According to RPBE ΔSCF on r2SCAN+rVV10 geometries, a surface Ti atom (bonded to H and 5 N; 0.1 Å above the adsorbate-free surface's top heavy atom) beside the adsorbed product of the step N2H4 → NHNH2* + H* (N2H4 dissociates at a bond to H) on bare TiN(100) (coverage 0.86 per nm²) (remark: its lab check passed, but had no case like this; the program warned about the relaxation's electronic state; the product may have lower forms) has a Ti 2p3/2 binding energy shift relative to the substrate peak of 0.20 eV.

At the PBEsol ΔSCF on r2SCAN+rVV10 geometries level, a Ti atom (in C9H21O3Ti; bonded to 3 O, and to 2 O of the surface) of reacted Ti(OiPr)4 (split into C9H21O3Ti (on Mo and O) and C3H7O (on Mo)) on Mo(110) with one threefold-site O atom per two top-layer Mo atoms (2×1 periodicity) (adsorbate coverage of 0.55 per nm²) (remark: not checked against measurements; other products may be lower; less sure for a transition metal in a compound) shows a core-level Ti 2p3/2 binding-energy shift (relative to Ti bonded to 4 O in gaseous Ti(OiPr)4, after adding the adsorbate-free surface's work function) of -0.81 eV.